{"compound": "amorphous phase of In-Ga-Zn-O with 3:2:1 cation stoichiometry", "system": "O atom (bonded to 3 In and 1 Ga at 1.91 to 2.30 Å), defect-free, melt-quenched sample 8", "method": "r2SCAN", "remark": "such values missed their lab check; a learned potential made the glass", "C_Q(¹⁷O) [MHz]": -1.63, "electric field gradient asymmetry parameter": 0.76}
{"compound": "wurtzite-type ZnO containing Sn at 2.08% of cation sites and charge-balancing cation vacancies at 2.08% of cation sites", "system": "zero pressure, one Zn46SnO48 SQS", "method": "PBEsol", "remark": "not checked against measurements", "cell parameter a [angstrom]": 3.242, "c-axis length [angstrom]": 5.204}
{"compound": "zinc-blende ZnSe", "space_group": "F-43m", "system": "N on Se's site next to a vacancy of Se, charge -1, atom: Zn with 1 N at 1.91 Å and 2 Se at 2.46 Å, 1.9 Å from the defect", "method": "HSE06 ΔSCF on r²SCAN geometries", "remark": "such values missed their lab check, which had only other elements", "Zn 2p XPS chemical shift relative to the defect-free host [eV]": -0.18}
{"compound": "α-quartz SiO2", "space_group": "P3_221", "system": "zirconium-lithium pair (Zr_Si–Li_i), most favourable atomic arrangement for each defect charge", "method": "DD-r²SCAN", "remark": "the supercell may bias an open shell's anisotropy; not checked against measurements", "lowest principal value of the force dipole tensor at defect charge q = 0 (positive when it dilates the crystal) [eV]": 2.7, "P2 (q = 0), elastic dipole tensor eigenvalue with P1 ≤ P2 ≤ P3 (positive for expansion) [eV]": 6.1, "highest principal component of the elastic dipole tensor, P_max (charge state 0, positive for expansion of the host) [eV]": 19.5}
{"compound": "Cu", "space_group": "Fm-3m", "system": "ordered alloy with Se on 1 of 16 Cu sites, neutral Cu15Se cell of symmetry Im-3m, in tension along [110], other stresses relaxed", "method": "r2SCAN", "remark": "not checked against measurements; earlier instabilities weren't tested", "tensile σ_ideal (first true-stress peak) [GPa]": 4.30, "ε_eng at peak tensile stress [%]": 8.2, "relative change in ideal tensile strength (ITS) compared with the undoped material [%]": -20.9}
{"compound": "the gas-phase abstraction Rh(EtCp)(chd) + OH → Rh(cyclo[C(CHCH3)CHCHCHCH])(chd) + H2O", "system": "chd: 1,3-cyclohexadiene", "method": "ωB97M-V//ωB97X-D3(BJ)", "Eckart tunnelling factor κ at 100 °C for the highest TS": 1, "Eckart tunnelling factor κ at 200 °C for the highest TS": 1, "Eckart tunnelling factor κ at 300 °C for the highest TS": 1, "Eckart tunnelling factor κ at 400 °C for the highest TS": 1}
{"compound": "bare Si0.5Ge0.5(100), with buckled dimers (p(2×2))", "system": "Si atom (bonded to H and 3 C) of intact adsorbed SiHMe3, coverage 0.82 per nm²", "method": "r²SCAN on r²SCAN+rVV10 geometries", "remark": "one random arrangement of the alloy; less sure, as electrons probably drifted into a level that the hole pulls down", "Bader charge on Si in the core-hole state, including the charge of the hole [e]": 1.68, "extra electrons in the adsorbate's Bader volumes with the core hole relative to the ground state (overestimate of charge transfer)": 0.29}
{"compound": "gas-phase dissociative ionization e⁻ + BMe2(tBu) → BMe(tBu) + CH3⁺ + 2 e⁻", "method": "B2GP-PLYP-D3(BJ)//ωB97X-D3(BJ)", "remark": "not checked against measurements", "minimum energy thermochemically required for the reaction at 0 K [eV]": 14.08}
{"compound": "gaseous GaH(NMe3)", "system": "name: hydrido(trimethylamine)gallium", "method": "G0W0@ωB97X-D3(BJ)//ωB97X-D3(BJ)", "IE of occupied level 1, numbered from the top with degenerate levels merged [eV]": 7.0}
{"compound": "amorphous indium-zinc oxide (1:1 In:Zn)", "system": "O atom (bonded to 1 In and 2 Zn; 3.41 Å from the defect) at interstitial H (charge +1; as a hydroxyl; nearest metals Zn at 2.5 Å, Zn at 2.5 Å, In at 2.7 Å, In at 3.0 Å and In at 3.0 Å)", "method": "r2SCAN", "remark": "such values missed their lab check; a learned potential made the glass", "C_Q(¹⁷O) [MHz]": -3.25, "electric field gradient asymmetry parameter": 0.77}
{"compound": "Sb-substituted InGaZnO4 (R3m, 25% of the Zn sublattice, 3.1×10²¹ cm⁻³)", "system": "structure with Ga and Zn occupying different layers, periodically repeated neutral dopant, undoped r2SCAN lattice parameters, site symmetry 1, scalar-relativistic", "method": "HSE06 on r²SCAN geometries", "remark": "this method missed its lab check; the host is distorted throughout the cell; another form is close in energy, and other methods may prefer it", "conduction-electron optical mass m_opt [m_e]": 0.733, "Drude plasma frequency [eV]": 2.40}
{"compound": "Mo thermal ALD on Mo(111) (precursor: Mo(C6H5C2H5)2, reactant: O2)", "system": "doses: 10 Pa for 2 s then 100 Pa for 10 s, with 5 s purges, PhEt: ethylbenzene", "method": "a mean-field microkinetic model on r²SCAN+rVV10//rev-vdW-DF2 (worse than guessing on published processes)", "remark": "this model missed its lab check; the growth of metal is probably false, as such processes give oxides; the precursor already loosens a ligand as it lands; the model has no sink for the precursor's carbon, so any that stays limits growth; saturation is unsure, as dense layers rebuild the surface; self-limited growth, with solid MoO2 favoured", "net GPC (Mo, 300 °C) [atoms/nm²]": 30}
{"compound": "SiF4 + GeH4 → SiHF3 + GeH3F (gas-phase ligand exchange)", "method": "transition-state theory with Eckart tunneling on CCSD(T)//ωB97X-D3(BJ)", "remark": "not checked against measurements; its basis overbinds saddles with such heavy atoms, so the barrier is probably too low", "log10 k at 100 °C (high-pressure limit, k in cm³ molecule⁻¹ s⁻¹)": -41.9, "log10 k at 200 °C (high-pressure limit, k in cm³ molecule⁻¹ s⁻¹)": -35.6, "log10 k at 300 °C (high-pressure limit, k in cm³ molecule⁻¹ s⁻¹)": -31.4, "log10 k at 400 °C (high-pressure limit, k in cm³ molecule⁻¹ s⁻¹)": -28.5}
{"compound": "clean TiN(100)", "system": "surface Ti atom (bonded to 5 N, and to F of the adsorbate; level with the adsorbate-free surface's top heavy atom; one of 4 alike) beside intact adsorbed TiF4, adsorbed at a surface density of 0.86 × 10¹⁴ per cm²", "method": "RPBE ΔSCF on r²SCAN+rVV10 geometries", "remark": "its lab check passed, but had no case like this", "Ti 2p3/2 chemical shift referenced to the substrate's own Ti 2p3/2 line [eV]": 0.16}
{"compound": "OH/Si(111) at 1 ML coverage (one OH on every topmost Si)", "system": "etch step (*Si)3Si(OH) + HF(g) + HF(g) → (*Si)2SiF(OH) + *SiH + HF(g) (HF breaking the Si-Si back bond, with a second HF as the proton's relay), periodic slab with a lateral area of 1.15 nm²", "method": "HSE06-D3(BJ)//r²SCAN+rVV10 with a CCSD(T) cluster correction", "remark": "not checked against measurements; a better way to the gas may need less", "energy required to desorb the volatile reaction product [eV]": 0.40}
{"compound": "aqueous [V(C2H4O2)(OH)(H2O)4]²⁺", "system": "octahedral, triplet, ligand bound by 1 carboxyl O, protonated at carboxyl O; ligand, in any protonation state: acetate", "method": "ωB97M-V/SMD//B3LYP-D4 with no outer waters", "WBI of the V–O bond to the ligand's carboxyl group": 0.37, "WBO(V–OH)": 0.78, "smallest Wiberg bond order among the V–OH2 bonds": 0.30, "greatest V–Ow Wiberg index among the water ligands": 0.34}
{"compound": "Al diffusion along the Σ7 (21-30)[0001] symmetric tilt grain boundary in hcp Ru", "method": "PBEsol", "remark": "the same calculation in r2SCAN missed its lab check", "Al_Ru–V_Ru pair migration barrier along [4-510] [eV]": 2.72, "migration activation energy Em of interstitial(cy) Al parallel to [0001] [eV]": 1.10}
{"compound": "isolated Ag adatom on clean m-ZrO2(-111)", "method": "HSE06//r²SCAN+rVV10", "remark": "the same calculation in r2SCAN+rVV10 missed its lab check on barriers", "minimum activation energy for surface diffusion by hopping [eV]": 0.187}
{"compound": "gas-phase reaction HfCpCl3 + cyclo[OSiH2OSiH2OSiH2] → Hf(OSiH2OSiH2OSiH2(cyclo[CHCHCHCHCH]))Cl3", "system": "second reactant: a molecular model of a siloxane ring of three Si; surface modeled: silica", "method": "ωB97M-V//ωB97X-D3(BJ)", "remark": "not checked against measurements; another of the model's groups binds in the highest saddle, which may lie too low", "singlet TS enthalpy relative to isolated reactants (T = 298 K) [kJ/mol]": 147.0}
{"compound": "the aqueous equilibrium [Ag(NO3)(H2O)3] + NO3⁻ ⇌ [Ag(NO3)2(H2O)2]⁻ + H2O", "system": "ligand, in any protonation state: nitrate", "method": "PBE0-D3(BJ)/SMD//B3LYP-D4 with no outer waters", "remark": "the same calculation in ωB97M-V/SMD missed its lab check; the method's mean absolute error on like measurements is 10.0 log units", "log stability constant (log₁₀ K) at 25 °C": -0.7}
{"compound": "amorphous indium-zinc oxide (1:5 In:Zn)", "system": "O atom (bonded to 1 In and 3 Zn at 1.93 to 2.26 Å), defect-free, melt-quenched sample 4", "method": "r2SCAN", "remark": "such values missed their lab check; a learned potential made the glass", "C_Q(¹⁷O) [MHz]": -1.22, "electric field gradient asymmetry parameter": 0.18}
{"compound": "V_O–H complex near the a-La2O3/a-HfO2 interface", "system": "at a depth of 0.5 Å in amorphous HfO2 from interface 1", "method": "HSE06", "remark": "one site in one model; a lower structure may be missing; the passivant doesn't stay bonded at the defect; binding against interstitial H probably comes from the glass's unlike sites, not an attraction; includes a wider rearrangement of the stack; not checked against measurements", "energy to release H to an interstitial site 3.5 Å into amorphous HfO2, Fermi level at mid-gap of amorphous La2O3 [eV]": 0.81}
{"compound": "third transition state in the aqueous cleavage of the Ge-Ge bond of Ge(OGeH3)2(GeH3)-GeH3 (a cluster model of germanium under its native oxide) by HF", "system": "3 further explicit waters, etchant at 1 mol/L, associative path; at this point: H transfer", "method": "B3LYP-D4/C-PCM", "distance between the central Ge and the leaving Ge [angstrom]": 4.975, "imaginary frequency magnitude [cm-1]": 795}
{"compound": "β-Ga2O3", "space_group": "C2/m", "system": "sulfur-vacancy pair (S_O–V_Ga), mean bond lengths 1.84 Å to the 4 O neighbours of the Ga site and 1.91 Å to the 3 Ga neighbours of the O site, net magnetization 1 μB at charge -2 and 0 μB at charge -3", "method": "HSE06", "remark": "one charge is never the lowest (negative U); such energies were too low in their lab check", "Eem for electron capture at q = -2 (vertical, if radiative) [eV]": 0.25, "vertical photoionisation energy for electron release from charge state -3 [eV]": 2.25}
{"compound": "Nb", "space_group": "Im-3m", "system": "Li on Nb's site", "method": "RPBE", "remark": "the same calculation in PBEsol missed its lab check", "Ω_rel [Å3]": -2.5, "rate of change of formation energy with (110) in-plane biaxial tensile strain [meV/%]": 13, "∂E_form/∂ε for [100] uniaxial loading with free lateral relaxation, tensile strain positive [meV/%]": 7}
{"compound": "cubic BN", "system": "boron antisite on the nitrogen site, charge +1, spin 1/2, about Cs symmetry, nucleus: B with 3 N at 1.52 to 1.58 Å and 1 B at 1.61 Å, 1.61 Å from the atom with the most spin, mean of 2 alike", "method": "r²SCAN on HSE06 geometries", "remark": "the ground state is unsure; in a test radical the isotropic part was over 25% off the all-electron value", "a_iso(¹¹B) [MHz]": 6.26, "b(¹¹B) (A∥ = a + 2b) [MHz]": 6.04}
{"compound": "vitreous Zn2SiO4", "system": "reaction Si-O + H2 → Si-H + H-O of one molecule with one Si-O bond, at a representative 1.68 Å Si–O bond, attacked Si coordinated by 4 O, leaving O by 1 Si and 3 Zn at 87°, 108° and 108° to the bond", "method": "rev-vdW-DF2 on r²SCAN+rVV10 geometries", "remark": "the same calculation in r2SCAN+rVV10 missed its lab check on reaction energies; a learned potential made the glass; other bonds change too; the search is unsure in glasses with a metal; reducing the cations instead may be far more favourable", "ΔrE relative to the infinitely separated molecule and glass, negative if exoergic [eV]": 1.23}
{"compound": "gallium arsenide (GaAs)", "system": "tungsten at the gallium position, charge -1, atom: W with 4 As at 2.42 to 2.43 Å, part of the defect", "method": "PBEsol ΔSCF on r²SCAN geometries", "remark": "such values missed their lab check, which had only other elements; one k-point can split like atoms by about 0.3 eV; less sure, as charge may have moved towards the hole", "W 4f binding energy minus that of interstitial tungsten in charge state 0 [eV]": -0.37}
{"compound": "amorphous phase of In-Ga-Zn-O with 3:1:1 cation stoichiometry", "system": "O atom (neighbours Ga at 1.98 Å (which has 4 O), In at 2.05 Å (4 O), In at 2.06 Å (5 O), Zn at 2.11 Å (4 O); 1.87 Å from the defect) at an O vacancy (charge +2; the missing O was bonded to 3 In and 1 Zn; nearest metals Zn at 2.1 Å, In at 2.3 Å, In at 2.4 Å, In at 2.6 Å and Ga at 3.8 Å)", "method": "r2SCAN", "remark": "not checked against measurements; a learned potential made the glass; without the cell's charged background, about 0.2 eV higher per unit of positive charge; with the core hole its sign may differ", "initial-state ΔBE(O 1s) vs. the O mean in the defect-free film [eV]": 1.45, "O 1s binding energy shift in the initial-state approximation, relative to the same atom without the defect [eV]": 1.23}
{"compound": "polar o-phase (Pca21) ZrO2 (001) film with 6 layers of metal ions and vacuum on both sides", "system": "polar axis [001], 1×2 slab with 2 OH⁻ added to the positively poled face and 2 H⁺ to the negatively poled face, 1 Zr replaced by Zn and 1 O removed per 53 Å² cell, Zn in the outermost cation layer of the negatively poled face", "method": "r²SCAN on r²SCAN+rVV10 geometries", "remark": "the same calculation in r2SCAN+rVV10 missed its lab check; the doped film is only metastable with the dopants in the middle; includes a rearrangement of a face with the dopants in the middle", "segregation energy from the film center, negative if favorable [eV per Zn]": -0.739}
{"compound": "niobium nitride (NbN)", "space_group": "P-6m2", "system": "diffusion of interstitial iridium", "method": "RPBE on r²SCAN geometries", "remark": "not checked against measurements", "barrier to migration parallel to the (001) plane [eV]": 1.79, "upper limit on the migration energy for diffusion in all three dimensions [eV]": 2.67, "dissolution energy of Ir at the rate-limiting saddle point (reference: bulk iridium) [eV]": 12.46}
{"compound": "aqueous W-O scission with HF2⁻ as the etching species (WO2(OH)-OWO2OH cluster for WO3)", "system": "1 M etchant, 6 more waters treated explicitly, bond from the metal to the incoming group forms first", "method": "B3LYP-D4/C-PCM", "remark": "this method missed its lab check; the metal has fewer neighbors than in many solids, so may react far more easily than its film; the metal may hold too few waters; ωB97M-V's barriers on metals are below measured ones; forms with a further bridge, which can be much lower, were left out", "ΔG at 25 °C from the lower to the upper of the two points defining the ωB97M-V barrier [kJ/mol]": 61.5}